First-principles data

InAlSb2 (P-4m2), interstitial H; DD-RSH-CAM; transition level above valence band (+1/-1): 0.51 eV; transition level below conduction band (+1/-1): 0.83 eV
cubic lithium aluminum nitride (Ia$\bar{3}$, No. 206), Al$_{\mathrm{i}}$ center; r²SCAN with HSE06 band edges (remark: further charges may be stable); transition level above valence band (+3/+2): 3.26 eV; transition level below conduction band (+3/+2): 0.89 eV
monoclinic MgSn$_5$Te$_6$ (C2/m, No. 12), Vac$_{\mathrm{Te}}$ center, crystallographic position 8j, x/a = 0.24, y/b = 0.16, z/c = 0.24; DFT-HSE06 (remark: further charges may be stable); transition level above valence band (+2/0): 0.19 eV; transition level below conduction band (+2/0): 0.19 eV
tetragonal lanthanum niobate (I4$_1$/a, No. 88), Nb$_{\mathrm{i}}$ center; r²SCAN with HSE06 band edges (remark: further charges may be stable); transition level above valence band (+5/+3): 2.65 eV; transition level below conduction band (+5/+3): 3.13 eV; transition level above valence band (+3/+2): 3.40 eV; transition level below conduction band (+3/+2): 2.38 eV; transition level above valence band (+2/+1): 3.62 eV; transition level below conduction band (+2/+1): 2.15 eV
monoclinic CaBi$_2$O$_4$ (C2/c, No. 15), O$_{\mathrm{i}}$ center; r²SCAN with HSE06 band edges; transition level above valence band (0/-1): 1.80 eV; transition level below conduction band (0/-1): 1.87 eV
orthorhombic NaCuTiS$_3$ (Pnma, No. 62), F$_{\mathrm{S}}$ center, direct coordinates 0.09 0.25 0.57, Wyckoff symbol 4c; r²SCAN with HSE06 band edges (remark: further charges may be stable); transition level above valence band (+1/0): 0.70 eV; transition level below conduction band (+1/0): 0.26 eV
amorphous Al3O3N, interstitial Ag, mean over sites; DFT-r2SCAN (remark: the same calculation in HSE06 failed its lab check in oxides; a learned potential made the glass); transition level above valence band (+2/+1): -0.03 eV; transition level above valence band (+1/0): 3.05 eV; transition level above valence band (0/-1): 2.79 eV; transition level above valence band (+1/-1): 2.92 eV
Ti2Ni2AlBi (I-42d), V_{Ni} center; DFT-HSE06; transition level above valence band (+2/+1): 0.14 eV; transition level below conduction band (+2/+1): 0.52 eV; transition level above valence band (+1/0): 0.29 eV; transition level below conduction band (+1/0): 0.37 eV